Formula, Space group, System, Theory, Remark, Result, experimental value
monoclinic Cs₂HfF₄Br₂, C2/m, -, PBEsol, -, energy of formation -2.89 eV/atom, -
orthorhombic Mo₂B₃, Cmcm, -, SOGGA, -, density of states within about 0.4 eV of the Fermi level 0.414 states/eV per atom, -
orthorhombic TiVB₂, Pmc2₁, 2/2 superlattice, PET-MAD-S 1.6 (machine-learned potential), -, elastic Debye temperature 904.2 K, -
Au3GaSe4, I-42m, -, WC, -, density of states within about 0.4 eV of the Fermi level 0.507 states/eV per atom, -
hexagonal KAlO₂, P6₃/mmc, -, PBEsol, -, energy of formation -2.47 eV/atom, KAlO2 (Pbca): formation enthalpy = -1141 kJ/mol (298 K)
orthorhombic MgIrRuCoC, Pmmm, 1/1 superlattice, BLYP, -, energy of formation -0.13 eV/atom, -
AgAuIn4, P-6m2, 1 + 1 superlattice, HSE06, -, density of states within about 0.4 eV of the Fermi level 0.282 states/eV per atom; highest zone-centre vibration of the computed cell 152.0 cm⁻¹, -
monoclinic TlInSn₂Bi₂, Pm, 2/2 superlattice, HSE06, doubtful: it includes the strain energy of another functional's geometry, energy of formation 0.12 eV/atom, -
orthorhombic ZnSiAsP, I2₁2₁2₁, 1/1 superlattice, HLE17, doubtful, mean electron mass 0.43 m_e, -
tetragonal MoWB, P4/nbm, 2/2 superlattice, PBEsol, -, volume 12.0 Å³/atom, -
orthorhombic RuCo, Pmma, -, PBEsol, -, density of states within about 0.4 eV of the Fermi level 1.293 states/eV per atom; spin polarisation near the Fermi level 7.19 %; largest spin moment on one atom 0.541 μB, -
Mn2Cu5Ni5, Pmm2, 1 + 1 superlattice, r²SCAN, not the ground state, mean distance from Ni to its 12 nearest neighbours 2.528 Å, -